| Crystal | Method | Remark | Result |
|---|---|---|---|
| amorphous Ba0.8Y0.2O1.1–GaN interface | r2SCAN with hybrid band edges | a learned potential made the glass | hole barrier height -0.155 eV |
| AuZn(111)/YSF(0001) junction | r2SCAN+rVV10 | this method failed a lab check: work of separation | work of separation W_sep 0.37 J m-2 |
| Cr(110) in contact with ζ-Fe2N-structured Mo2C(101) | r2SCAN+rVV10 | - | interlayer distance at the interface 1.51 angstrom |
| amorphous ZrO2 with a crystalline Nb3TaC4 overlayer, interfacial oxygen 2 nm⁻² | r2SCAN | a learned potential made the glass | vacuum work function of the separated metal slab 5.517 eV; unrelaxed work of adhesion 3.714 J m-2 |